Simulation summary

With r2SCAN molecular dynamics, we obtain for the recoil ejection of Si(OH)2 from the surface of α-quartz SiO2(0001) with 9.7 geminal silanols per nm² (kick along the outward normal to the group Si(OH)2 as a whole, which has 2 Si-O bonds to the surface and whose Si lies 1.00 Å below the highest atom, 1.44 nm² cell at 0 K, one trajectory after a recoil of 17.04 eV, the departing fragment being the kicked atoms with any ligands that hung on them, less any that have broken away) (remark: may be off, as the trajectory didn't conserve energy well) a Δz of the departing fragment at 7.45 fs of 0.53 Å, a Δz of the departing fragment at 16.48 fs of 1.07 Å, a Δz of the departing fragment at 26.6 fs of 1.54 Å, a Δz of the departing fragment at 42.45 fs of 2.01 Å, a Δz of the departing fragment at 72.28 fs of 2.51 Å and a Δz of the departing fragment at 119.58 fs of 3.01 Å.